PET-OMAD-S (machine-learned potential) gives wurtzite zinc monoxide (P6_3mc, #186) (uniaxial strain ε = +3% along [0001]) an elastic strain energy of 4.700 meV/atom and a uniaxial stress σ (positive in tension) of 4.438 GPa.

vdW-DF-C09 gives monoclinic Pt4S3Se3Te2 (Pm, #6) (ε = +4.5% along [100], all other strain components zero) an elastic strain energy of 5.371 meV/atom and a uniaxial stress σ (positive in tension) of 1.735 GPa.

PET-MAD-S 1.6 (machine-learned potential) gives trigonal Mg4GeSiO8 (P3m1, #156) (ε = +1.6% along [0001], all other strain components zero) an elastic strain energy of 2.852 meV/atom and a uniaxial stress σ (positive in tension) of 5.291 GPa.

SevenNet-0 (machine-learned potential) predicts that CuAu-ordered GaAlN2 (P-4m2) (+3% shear strain between [110] and [001]) has an elastic strain energy of 4.455 meV/atom and a shearing stress (τ) of 4.257 GPa.

PET-OMat-S (machine-learned potential) gives rhombohedral Ag6SiMoO8 (R3, #146) (+0.75% (10-10) biaxial strain) an elastic strain energy of 0.335 meV/atom and a mean in-plane normal stress in the tension-positive convention of 0.427 GPa.

PET-OMat-S (machine-learned potential) gives wurtzite SiGe (-1.6% (0001) biaxial strain) an elastic strain energy of 6.533 meV/atom and a mean in-plane normal stress in the tension-positive convention of -3.085 GPa.

SevenNet-0 (machine-learned potential) gives fluorite-type cobalt disilicide (-3% (001) biaxial strain) an elastic strain energy of 2.342 meV/atom and a mean in-plane normal stress in the tension-positive convention of -1.104 GPa.

PET-MAD-S 1.6 (machine-learned potential) predicts that trigonal SrAl2Si2 (P-3m1, #164) (biaxially strained by +3% in the (0001) plane, cell otherwise fixed) has an elastic strain energy of 18.32 meV/atom and a mean in-plane normal stress in the tension-positive convention of 4.003 GPa.

PBEsol predicts that GaAl3Sb2As2 (Pm) (+2% uniaxial strain along [010]) has an elastic strain energy of 2.730 meV/atom and a uniaxial stress σ (positive in tension) of 1.695 GPa.

CHGNet 0.3.0 (machine-learned potential) gives tetragonal LaMnZn2 (P4/mmm, #123) (uniaxial strain ε = -1% along [100]) an elastic strain energy of 0.178 meV/atom and a uniaxial stress σ (positive in tension) of -0.280 GPa.

PBE predicts that LiCa4GaAs4 (Cm) (+1.6% uniaxial strain along [001]) has an elastic strain energy of 0.825 meV/atom and a uniaxial stress σ (positive in tension) of 0.689 GPa.

PBEsol predicts that rhombohedral InGaO3 (R3c, #161) (-0.8% (11-20) biaxial strain) has an elastic strain energy of 1.414 meV/atom and a mean in-plane normal stress in the tension-positive convention of -2.295 GPa.

MACE-MPA-0 (machine-learned potential) predicts that Cu2SiO4 (I41/amd) (+1.5% uniaxial strain along [001], other dimensions held) (remark: doubtful: it relaxed to a cell whose proportions differ from the given one's by over 8%) has an elastic strain energy of 0.410 meV/atom and a uniaxial stress σ (positive in tension) of 0.730 GPa.

PBEsol predicts that WO3 (P4/nmm) (-0.5% biaxial strain in the (100) plane) has an elastic strain energy of 0.693 meV/atom and a mean in-plane normal stress in the tension-positive convention of -1.348 GPa.

PBE predicts that monoclinic Ta3VO10 (Pm, #6) (ε = -3% along [010], all other strain components zero) (remark: doubtful: the cells may differ in a second way, such as a distortion that only some of them made, so their differences needn't come from the stated change) has an elastic strain energy of 14.32 meV/atom and a uniaxial stress σ (positive in tension) of -10.24 GPa.

PBE predicts that orthorhombic InAl2P3 (Pmm2, #25) (biaxially strained by -3.6% in the (010) plane, cell otherwise fixed) has an elastic strain energy of 35.13 meV/atom and a mean in-plane normal stress in the tension-positive convention of -7.409 GPa.